PET-MAD-S 1.6 (machine-learned potential) run on tetragonal TiPbO₃ (P4mm), (100) plane strained biaxially by +3.6%, remaining dimensions unchanged finished: strain energy Es = 17.00 meV atom⁻¹, mean in-plane stress σ∥ (positive = tensile) = 5.221 GPa
CHGNet 0.3.0 (machine-learned potential) run on Cu₃Ni (R-3m), biaxial ε∥ = +1%, (0001) plane finished: strain energy Es = 1.945 meV atom⁻¹, mean in-plane stress σ∥ (positive = tensile) = 2.590 GPa
optB86b-vdW run on Al₂NP (R3m), biaxial ε∥ = +1.5%, (0001) plane finished: strain energy Es = 4.855 meV atom⁻¹, mean in-plane stress σ∥ (positive = tensile) = 3.390 GPa
Stillinger-Weber (force field) run on Mo₂WS₆, freestanding sheet, +0.8% in-plane biaxial strain finished: strain energy Es = 1.553 meV atom⁻¹, mean in-plane stress (σxx + σyy)/2 (negative in compression) = 1.082 N/m
SevenNet-0 (machine-learned potential) run on GeS, freestanding sheet, uniaxial strain of -0.75% parallel to the shortest primitive vector finished: strain energy Es = 0.096 meV atom⁻¹, uniaxial membrane stress (negative in compression) = -0.097 N/m
non-SCC DFTB (tight binding) run on α-quartz SiO2 (P3121), +2% biaxial strain in the (11-20) plane finished: strain energy Es = 2.279 meV atom⁻¹, mean in-plane stress σ∥ (positive = tensile) = 1.494 GPa
PET-MAD-S 1.6 (machine-learned potential) run on cubic perovskite TiSrO₃, biaxial ε∥ = +2%, (001) plane finished: strain energy Es = 10.28 meV atom⁻¹, mean in-plane stress σ∥ (positive = tensile) = 6.677 GPa
DFT-PBEsol run on SnSi9C2 (Cm), -3% uniaxial strain along [010], other dimensions held (remark: doubtful) finished: strain energy Es = 8.543 meV atom⁻¹
MACE-MPA-0 (machine-learned potential) run on FeNi₃ (Pmmn), [100], [001] shear strain component = +3% finished: strain energy Es = 2.362 meV atom⁻¹, shear component of the stress tensor = 2.251 GPa
rigid-ion Morse (force field) run on thortveitite (Sc2Si2O7) (C2/m), +3% biaxial strain in the (001) plane, other dimensions held finished: strain energy Es = 22.29 meV atom⁻¹, mean in-plane stress σ∥ (positive = tensile) = 9.410 GPa
DFT-PBE run on BaCaF4 (R-3m), -0.75% biaxial strain in the (11-20) plane finished: strain energy Es = 0.537 meV atom⁻¹, mean in-plane stress σ∥ (positive = tensile) = -0.656 GPa
Stillinger-Weber (force field) run on zinc-blende ZnS, biaxial ε∥ = -1%, (001) plane finished: strain energy Es = 1.160 meV atom⁻¹, mean in-plane stress σ∥ (positive = tensile) = -0.984 GPa
PET-OMAD-S+D3(BJ) (machine-learned potential) run on Ga₂InN₃ (Cm), biaxial ε∥ = +1%, (100) plane finished: strain energy Es = 2.747 meV atom⁻¹, mean in-plane stress σ∥ (positive = tensile) = 3.444 GPa
DFT-PBEsol run on WTe₂, freestanding sheet, in-plane uniaxial ε = +0.8%, ⊥ shortest lattice translation finished: strain energy Es = 0.577 meV atom⁻¹, uniaxial membrane stress (negative in compression) = 0.741 N/m
rigid-ion Morse (force field) run on Ti₂CaSrO₆ (I-42m), (001) plane strained biaxially by -4.5%, remaining dimensions unchanged finished: strain energy Es = 64.19 meV atom⁻¹, mean in-plane stress σ∥ (positive = tensile) = -22.00 GPa
DFT-r2SCAN run on PbTiBa₂O₆ (Amm2), biaxial ε∥ = +1.5%, (001) plane finished: strain energy Es = 5.266 meV atom⁻¹, mean in-plane stress σ∥ (positive = tensile) = 3.744 GPa